Q: What does PET-OMat-S (machine-learned potential) give for CoNiCu2 [P4mm]?
A: The lowest ω_opt(Γ) (< 0 if imaginary) is 130.6 cm-1.

Task: estimate the r²SCAN result for SbSe3 [P4/mmm].
Answer: lowest ω_opt(Γ) (< 0 if imaginary) 42.95 cm-1

Task: estimate the MACE-MPA-0 (machine-learned potential) result for a 2D slab of HfZrSn2Se8 (uniaxial strain εyy = -2.4%, y in-plane and ⊥ shortest lattice vector).
Answer: lowest ω_opt(Γ) (< 0 if imaginary) 38.88 cm-1

Q: What does GGA-PBEsol give for Al4PAs3 [Pmm2, #25]?
A: The lowest ω_opt(Γ) (< 0 if imaginary) is 83.99 cm-1.

Task: estimate the GGA-PBE result for Mg2SnSiO6 [R3, #146].
Answer: lowest ω_opt(Γ) (< 0 if imaginary) 187.9 cm-1

Task: estimate the MACE-MPA-0 (machine-learned potential) result for AuCuIn4 [I422].
Answer: lowest ω_opt(Γ) (< 0 if imaginary) 43.25 cm-1

Task: estimate the PET-MAD-S 1.6 (machine-learned potential) result for TiSiC2 [P6_3mc, #186].
Answer: lowest ω_opt(Γ) (< 0 if imaginary) 122.4 cm-1

Q: What does GGA-PBEsol give for K3ClI2 [P-3m1, #164]?
A: The lowest ω_opt(Γ) (< 0 if imaginary) is 43.88 cm-1, the relative permittivity εr (electronic contribution, averaged over directions) is 2.810, the n_avg (long-wavelength limit, mean over directions) is 1.676 and the birefringence n∥ − n⊥ relative to the optic axis is -0.013.

Q: What does PET-OMat-S (machine-learned potential) give for LaHg2 [P6/mmm, #191] (-3% (0001) biaxial strain, out-of-plane dimension fixed)?
A: The lowest ω_opt(Γ) (< 0 if imaginary) is 38.05 cm-1.

Task: estimate the GGA-PBEsol result for half-Heusler ScPdSb [F-43m, #216].
Answer: lowest ω_opt(Γ) (< 0 if imaginary) 174.2 cm-1

Task: estimate the GGA-PBEsol result for MgSnCSe [R3m, #160].
Answer: lowest ω_opt(Γ) (< 0 if imaginary) 96.80 cm-1

Q: What does GGA-PBEsol give for Cd2SeTe [P4/mmm]?
A: The lowest ω_opt(Γ) (< 0 if imaginary) is 15.20 cm-1.

Q: What does optB88-vdW give for CuInSe2 [P-4m2] (+3% uniaxial strain along [001])?
A: The lowest ω_opt(Γ) (< 0 if imaginary) is 48.60 cm-1.

Q: What does GGA-PBEsol give for TaC [P-6m2, #187] (in the unit cell of TaN)?
A: The lowest ω_opt(Γ) (< 0 if imaginary) is 536.5 cm-1.

Task: estimate the PET-OMat-S (machine-learned potential) result for grattarolaite (Fe3PO7) (-2.25% (0001) biaxial strain, out-of-plane dimension fixed) (remark: not the ground state).
Answer: lowest ω_opt(Γ) (< 0 if imaginary) -46.62 cm-1

Q: What does PBE+D3 give for CdHgSeTe [R3m, #160]?
A: The lowest ω_opt(Γ) (< 0 if imaginary) is 20.31 cm-1.

Q: What does MACE-MPA-0 (machine-learned potential) give for Eu2ZnAl3 [R-3m, #166]?
A: The lowest ω_opt(Γ) (< 0 if imaginary) is 99.31 cm-1.

Task: estimate the GGA-PBEsol result for cassiterite (SnO2).
Answer: lowest ω_opt(Γ) (< 0 if imaginary) 102.6 cm-1

Q: What does GGA-PBE give for ScGa2AlN4 [P3m1]?
A: The lowest ω_opt(Γ) (< 0 if imaginary) is 93.59 cm-1 and the relative permittivity εr (electronic contribution, averaged over directions) is 5.954.

Q: What does GGA-PBEsol give for Pt3NiAl4 [R3]?
A: The lowest ω_opt(Γ) (< 0 if imaginary) is 99.17 cm-1.

Q: What does PET-OMAD-S (machine-learned potential) give for InGaB2N4 [P3m1, #156]?
A: The lowest ω_opt(Γ) (< 0 if imaginary) is 86.68 cm-1.

Q: What does GFN1-xTB (tight binding) give for Co4GeSi3 [R3, #146] (at 8 GPa)?
A: The lowest ω_opt(Γ) (< 0 if imaginary) is 154.1 cm-1.

Task: estimate the Tersoff (force field) result for beta-SiC ((001) in-plane biaxial strain of +2%).
Answer: lowest ω_opt(Γ) (< 0 if imaginary) 932.5 cm-1

Q: What does PET-OMat-S (machine-learned potential) give for PtNi4Si10 [Immm]?
A: The lowest ω_opt(Γ) (< 0 if imaginary) is 67.42 cm-1.

Task: estimate the MACE-MPA-0 (machine-learned potential) result for La4Zr3O12 [R-3, #148].
Answer: lowest ω_opt(Γ) (< 0 if imaginary) 58.29 cm-1

Q: What does Tersoff (force field) give for GeSi3 [P-4m2, #115] ((100) in-plane biaxial strain of +3.6%)?
A: The lowest ω_opt(Γ) (< 0 if imaginary) is 207.5 cm-1.

Task: estimate the GGA-PBE result for ZrGeSi4N8 [Pm, #6].
Answer: lowest ω_opt(Γ) (< 0 if imaginary) 77.49 cm-1, relative permittivity εr (electronic contribution, averaged over directions) 5.111 and n_avg (long-wavelength limit, mean over directions) 2.261

Task: estimate the GGA-PBEsol result for In3P2As [Imm2, #44].
Answer: lowest ω_opt(Γ) (< 0 if imaginary) 55.29 cm-1

Task: estimate the GGA-PBE result for alpha-quartz SiO2 (+3% strain along [1-100], no Poisson relaxation).
Answer: lowest ω_opt(Γ) (< 0 if imaginary) 99.54 cm-1

Task: estimate the MEAM (force field) result for V2Ni [Fm-3m, #225].
Answer: lowest ω_opt(Γ) (< 0 if imaginary) 213.1 cm-1

Task: estimate the PBE+D3(BJ) result for SnO [Pmn2_1, #31] (uniaxial [001] strain of -1%).
Answer: lowest ω_opt(Γ) (< 0 if imaginary) 95.55 cm-1

Q: What does PET-MAD-S 1.6 (machine-learned potential) give for TiSi [Cmmm, #65] (uniaxial [001] strain of -2.4%)?
A: The lowest ω_opt(Γ) (< 0 if imaginary) is 153.1 cm-1.